Computed values

LuAlO3 (R3c)
functional: r2SCAN
remark: doubtful: it includes the strain energy of another functional's geometry
heat of formation: -3.7 eV/atom

SnInPd₂ (P4/mmm)
functional: PET-OMat-S (machine-learned potential)
heat of formation: -0.4 eV/atom

SnGeO₄ (P2₁/c)
functional: MACE-MPA-0 (machine-learned potential)
heat of formation: -1.8 eV/atom

Ti₂SnPb₃O₉ (Cmmm)
functional: r2SCAN
remark: doubtful: it includes the strain energy of another functional's geometry
heat of formation: -2.3 eV/atom

Al₃Ga₂Sb₄As (Imm2)
functional: r2SCAN
heat of formation: -0.3 eV/atom

AlTiLa₂S₆ (P4/mmm)
functional: r2SCAN
remark: doubtful: it includes the strain energy of another functional's geometry
heat of formation: -1.8 eV/atom

VBiO₄ (P2/m)
functional: LAK
remark: doubtful: it includes the strain energy of another functional's geometry
heat of formation: -1.9 eV/atom

In3Ga2AlP6 (C222)
functional: PBEsol
heat of formation: -0.3 eV/atom

AlGa₅P₄As₂ (P3m1)
functional: PET-OMat-S (machine-learned potential)
heat of formation: -0.3 eV/atom

SnSi5 (P2/m)
functional: PET-OMAD-S (machine-learned potential)
heat of formation: 0.1 eV/atom

Al₃NiGd₂ (P6₃/mmc)
functional: PBE+U
heat of formation: -0.5 eV/atom

WSTe (R3m)
functional: PBE+D3(BJ)
heat of formation: -0.5 eV/atom